First-principles data

| crystal | symmetry | method | directional harmonic mean hole mass ⟨1/m_h*⟩⁻¹ [m_0] | max. atomic spin moment m_s [Bohr magnetons] |
|---|---|---|---|---|
| CoLa2O12Sr2Te2 | R-3, rhombohedral | LDA+U | 4.383 | 2.746 |